First-principles data

Task: estimate the r²SCAN result for ScNi2YO6 (space group R3).
Answer: zone-center phonon frequency shift due to spin-phonon coupling 27 cm-1 and minimum zone-centre optical phonon frequency over the two magnetic orderings 169 cm-1